First-principles data

| formula | symmetry | system | lab value | theory | remark | result |
|---|---|---|---|---|---|---|
| MoNiSi | F4̄3m | - | - | revPBE | - | net magnetic moment 0.5 μB/atom |
| cubic barium titanium oxide | Pm3̄m | -2.4% strain along the [110] axis, no transverse cell relaxation | unstrained BaTiO3 (Pm-3m): band gap 3.41 eV (thermal gap from high-temperature equilibrium conductivity (above 600 C), conductivity minimum vs PO2) | GW (G₀W₀@PBE) | - | computed smallest direct gap 3.031 eV |
| LuCuSn | P63mc | - | - | vdW-DF-C09 | - | density of states within about 0.2 eV of the Fermi level 0.157 states/eV per atom |
| SnGeO₃ | C2/m | biaxial ε_∥ = +1.5%, (001) plane | - | rev-vdW-DF2 | - | volume 14 Å³/atom |
| ZrV₃O₈ | C2/m | -3% uniaxial deformation along [010] | - | DFT-PBEsol | - | lattice constant a 9.237 Å; lattice constant b 5.738 Å; lattice constant c 4.670 Å; density 4.993 g/cm³; mean distance to the nearest neighbour 1.912 Å; shortest distance from Zr to its first shell of neighbours 2.056 Å |
| ordered Ta₀.₂Nb₀.₈P | Amm2 | - | - | PET-OMat-S (machine-learned potential) | without LO-TO splitting | highest zone-center phonon frequency 379 cm-1 |
| WS2 | P63/mmc | on the lattice of WSe2 | unstrained WS2 (2H, P63/mmc): band gap 1.35 eV (single crystal, 300 K, indirect, optical absorption) | DFT (LDA) | - | computed band gap 0.6 eV |
| GaB5P3As3 | P3m1 | +0.5% uniaxial strain along [0001] | - | AM05 | - | density of states within about 0.4 eV of the Fermi level 0.149 states/eV per atom |